| crystal | symmetry | functional | density of states within about 0.4 eV of the Fermi energy [states/eV per atom] |
|---|---|---|---|
| gallium | #166 | PBEsol+SOC | 0.257 |